First-principles data

At the HSE06 level, InRu2Y3 in P4/mmm shows an E_form of -0.55 eV/atom. According to LDA, AsInNa in C2/m (remark: doubtful: it includes the strain energy of another functional's geometry) has an E_form of -0.33 eV/atom. At the AM05 level, Al2Co4InMn in Pmmm shows a magnetization M of 0.58 μ_B/atom. At the MS-PBEl level, AlCFe2Ni in P4/mmm shows an E_form of -0.14 eV/atom.